Simulation summary

[r2SCAN+D3(BJ)] triclinic AgSe2Br6 (No. 2), 1 GPa: density of states N(E) averaged over approximately E_F ± 0.2 eV = 0.370 states/eV per atom
[mTASK] tetragonal CuAl8 (No. 139), (001) plane strained biaxially by -1%: density of states N(E) averaged over approximately E_F ± 0.2 eV = 0.283 states/eV per atom
[r²SCAN] NaCl-type YSe, 1.5 GPa: density of states N(E) averaged over approximately E_F ± 0.2 eV = 0.481 states/eV per atom, mean carrier speed at the Fermi energy = 8.720 10⁵ m/s
[WC] tetragonal ScAuAg (No. 123): density of states N(E) averaged over approximately E_F ± 0.2 eV = 0.405 states/eV per atom